[DFT (r2SCAN)] As₂Ga₃InN₂(010) slab in Cm, no. 8, 3.6 Å film: surface energy = -0.03 J/m2
[DFT-PBEsol] zinc blende magnesium telluride, P substitutional on Mg (P(Mg)), 1 in 16: net spin moment of the cell = 1 μB, largest spin moment on one atom = 0.433 μB
[MACE-MPA-0 (machine-learned potential)] CNNb₂(100) slab in Imm2, no. 44, 8.9 Å film: surface energy = 2.13 J/m2
[vdW-DF2] Pt2S2SeTe in Cm, neutral S vacancy (site 2 of 4), 36-atom cell, from the pure elements (remark: doubtful: it includes the strain energy of another functional's geometry): defect formation energy = 0.96 eV
[DFT (r2SCAN)] Y2PtGa2 in C2/m: energy of formation = -1.03 eV/atom
[DFT-PBEsol] Lu₄Na₄S₇Se in R3m, no. 160: volume = 21.5 Å³/atom
[r2SCAN+rVV10] O₄Ti₃ in Fmmm, no. 69: density of states within about 0.4 eV of the Fermi level = 0.368 states/eV per atom
[PET-OMat-S (machine-learned potential)] wurtz-stannite Ag₂CdS₄Si, Pb substitutional on Ag (Pb(Ag)), 1 in 8: substitution energy = 0.38 eV
[hybrid DFT (HSE06)] As₃In₆N₂P in P1, no. 1, C substitutional on As (C(As)) (site 2 of 3), 1 in 6: substitution energy = 3.51 eV
[hybrid DFT (HSE06)] Hf₃S₄Se₂, Y substitutional on Hf (Y(Hf)) in a sheet, 1 in 12 (remark: doubtful): work function = 6.51 eV
[rev-vdW-DF2] Pt8Te3Se5 in Cm: energy of formation = -0.28 eV/atom
[BEEF-vdW] Mo5Ir4Rh in P4/mmm: density of states within about 0.2 eV of the Fermi level = 0.567 states/eV per atom
[DFT-PBEsol] Cr₅MgTe₈ in F-43m, no. 216: net moment = 1.14 μB/atom
[DFT (r2SCAN)] CoCu₄Pt₂(010) slab in Immm, no. 71, 9.0 Å film: work function = 4.91 eV
[DFT-PBEsol] AlCo₂Ir(110) slab in P4/mmm, no. 123, 5.5 Å film: surface energy = 2.76 J/m2
[PET-MAD-S 1.6 (machine-learned potential)] MgYSc2Zn4 in R-3m: volume = 19.4 Å³/atom
[MACE-MPA-0 (machine-learned potential)] AlIr₂TiY(100) slab in I-4m2, no. 119, 6.0 Å film: surface energy = 1.53 J/m2
[LAK] CoPt₂W in Cmcm, no. 63: net moment = 0.54 μB/atom
[r2SCAN+rVV10] V2MoCo in Fm-3m, neutral V-on-Co antisite, 32-atom cell, from the pure elements: defect formation energy = -0.17 eV
[SevenNet-0 (machine-learned potential)] Sn₂Ta₅V in P-4m2, no. 115, Mn substitutional on vanadium (Mn(V)), 1 in 4: substitution energy = 0.33 eV
[hybrid DFT (HSE06)] O₆UV₂(11-20) slab in P-31m, no. 162, 9.9 Å film (remark: doubtful): theoretical band gap = 1.10 eV
[DFT-PBEsol] PPdSr(11-20) slab in P6₃/mmc, no. 194, 6.1 Å film: density of states within about 0.2 eV of the Fermi level = 0.990 states/eV per atom
[evGW0@r2SCAN] calcium titanate-type magnesium aluminium oxide, Nb substitutional on Mg (Nb(Mg)), 1 in 10: theoretical widest gap near the Fermi level = 4.888 eV, theoretical gap between filled and empty levels = 2.691 eV
[mBEEF] BiInN₂Ti₄ in P-6m2, no. 187, neutral Bi on the Ti site (Bi(Ti)) (site 2 of 2), 32-atom cell: density of states within about 0.4 eV of the Fermi level = 0.600 states/eV per atom